Formula	Case	Theory	Remark	Initial-state O 1s core-level binding energy shift relative to the O average in the defect-free film [eV]	Initial-state O 1s core-level binding energy shift relative to the same atom in the defect-free structure [eV]
In-Zn-O in the amorphous phase (In:Zn at. ratio 1:2)	O atom (bonded to 1 In and 3 Zn; 3.34 Å from the defect) at an O vacancy holding two H (charge +2; as one H on metal and a hydroxyl; the missing O was bonded to 2 In and 1 Zn; nearest metals Zn at 1.9 Å, In at 2.0 Å, In at 2.0 Å, In at 3.2 Å and Zn at 3.9 Å)	r2SCAN meta-GGA	not checked against measurements; a learned potential made the glass; without the cell's charged background, about 0.2 eV higher per unit of positive charge; with the core hole its sign may differ	0.48	0.28
amorphous Ga2O3	O atom (bonded to 3 Ga; 3.43 Å from the defect) (the lower in shift of 2 such) at interstitial H (charge -1; as H on metal; nearest metals Ga at 1.7 Å, Ga at 1.8 Å, Ga at 2.6 Å, Ga at 2.9 Å and Ga at 3.2 Å)	r2SCAN meta-GGA	not checked against measurements; a learned potential made the glass; usually not the lowest form at this charge; without the cell's charged background, about 0.2 eV higher per unit of positive charge; with the core hole its sign may differ	-0.55	-0.45
Ga-Zn-O in the amorphous phase (Ga:Zn at. ratio 2:1)	O atom (bonded to 2 Ga and 1 Zn; 3.33 Å from the defect) at an O vacancy (charge 0; the missing O was bonded to 2 Ga and 1 Zn; nearest metals Ga at 1.4 Å, Ga at 1.7 Å, Zn at 2.1 Å, Ga at 3.5 Å and Ga at 3.8 Å)	r2SCAN meta-GGA	not checked against measurements; a learned potential made the glass; with the core hole its sign may differ	0.36	0.01
In-Ga-O in the amorphous phase (In:Ga at. ratio 1:2)	O atom (bonded to 3 Ga; 2.44 Å from the defect) at an O vacancy with two H 3.5 and 4.1 Å away (charge 0; as two H on metals; the missing O was bonded to 1 In and 2 Ga; the metals nearest to the vacant site are Ga at 2.0 Å, In at 2.0 Å, Ga at 2.3 Å, In at 3.0 Å and In at 3.5 Å)	r2SCAN meta-GGA	not checked against measurements; a learned potential made the glass; with the core hole its sign may differ	-0.32	-0.16
In-Zn-O in the amorphous phase (In:Zn at. ratio 2:1)	O atom (bonded to 2 In and 2 Zn; 2.77 Å from the defect) at an O vacancy holding one H (charge +1; as H on metal; the missing O was bonded to 3 In and 1 Zn; nearest metals In at 2.1 Å, In at 2.2 Å, In at 2.5 Å, Zn at 2.7 Å and In at 3.6 Å)	r2SCAN meta-GGA	not checked against measurements; a learned potential made the glass; includes a lasting rearrangement of the glass; without the cell's charged background, about 0.2 eV higher per unit of positive charge; with the core hole its sign may differ	0.00	0.22
In-Ga-O in the amorphous phase (In:Ga at. ratio 2:1)	O atom (bonded to 2 In and 1 Ga; 3.80 Å from the defect) at interstitial H (charge -1; as H on metal; nearest metals In at 1.7 Å, Ga at 2.6 Å, In at 2.8 Å, In at 3.0 Å and In at 3.4 Å)	r2SCAN meta-GGA	not checked against measurements; a learned potential made the glass; usually not the lowest form at this charge; includes a lasting rearrangement of the glass; without the cell's charged background, about 0.2 eV higher per unit of positive charge; with the core hole its sign may differ	-0.37	0.19
a-InGaZnO (In:Ga:Zn = 5:1:6)	O atom (bonded to 1 In, 1 Ga and 2 Zn; 2.79 Å from the defect) at an O vacancy with one H 2.7 Å away (charge -1; as H on metal; the missing O was bonded to 1 In and 3 Zn; the metals nearest to the vacant site are Zn at 1.6 Å, Zn at 1.8 Å, In at 2.0 Å, Zn at 2.2 Å and Zn at 3.1 Å)	r2SCAN meta-GGA	not checked against measurements; a learned potential made the glass; it may ionize in a larger cell; metals trap two of the electrons, and in HSE06 such forms are almost never as stable as charge +1; without the cell's charged background, about 0.2 eV higher per unit of positive charge; with the core hole its sign may differ	0.49	-0.02
In-Zn-O in the amorphous phase (In:Zn at. ratio 1:5)	O atom (bonded to 4 Zn; 2.61 Å from the defect) at an O vacancy holding one H (charge +1; as H on metal; the missing O was bonded to 4 Zn; nearest metals Zn at 1.9 Å, Zn at 2.0 Å, Zn at 2.2 Å, Zn at 2.3 Å and Zn at 2.7 Å)	r2SCAN meta-GGA	not checked against measurements; a learned potential made the glass; without the cell's charged background, about 0.2 eV higher per unit of positive charge; with the core hole its sign may differ	-0.02	0.17
a-InGaZnO (In:Ga:Zn = 4:1:1)	O atom (bonded to 3 In; 3.03 Å from the defect) at an O vacancy (charge 0; the missing O was bonded to 4 In; nearest metals In at 1.9 Å, In at 2.2 Å, In at 2.3 Å, In at 2.7 Å and In at 3.9 Å)	r2SCAN meta-GGA	not checked against measurements; a learned potential made the glass; with the core hole its sign may differ	-0.17	0.11
amorphous In-Zn oxide (In:Zn = 5:1)	O atom (bonded to 4 In; 2.63 Å from the defect) at an O vacancy holding one H (charge -1; as H on metal; the missing O was bonded to 3 In; nearest metals In at 1.8 Å, In at 2.1 Å, In at 2.4 Å, In at 3.4 Å and In at 3.6 Å)	r2SCAN meta-GGA	not checked against measurements; a learned potential made the glass; it may ionize in a larger cell; metals trap two of the electrons, and in HSE06 such forms are almost never as stable as charge +1; without the cell's charged background, about 0.2 eV higher per unit of positive charge; with the core hole its sign may differ	-0.27	0.04
a-InGaZnO (In:Ga:Zn = 1:4:1)	O atom (bonded to 2 In and 2 Ga; 2.70 Å from the defect) at an O vacancy holding one H (charge -1; as H on metal; the missing O was bonded to 1 In and 3 Ga; nearest metals Ga at 1.8 Å, Ga at 2.0 Å, In at 2.5 Å, Ga at 2.5 Å and Ga at 3.1 Å)	r2SCAN meta-GGA	not checked against measurements; a learned potential made the glass; metals trap two of the electrons, and in HSE06 such forms are almost never as stable as charge +1; without the cell's charged background, about 0.2 eV higher per unit of positive charge; with the core hole its sign may differ	-0.21	0.16
a-InGaZnO (In:Ga:Zn = 2:3:1)	O atom (bonded to 1 Ga and 3 Zn; 3.35 Å from the defect) at an O vacancy (charge 0; the missing O was bonded to 2 Ga and 1 Zn; nearest metals Ga at 1.6 Å, Ga at 1.7 Å, Zn at 2.7 Å, Ga at 3.4 Å and Zn at 3.5 Å)	r2SCAN meta-GGA	not checked against measurements; a learned potential made the glass; with the core hole its sign may differ	0.74	0.14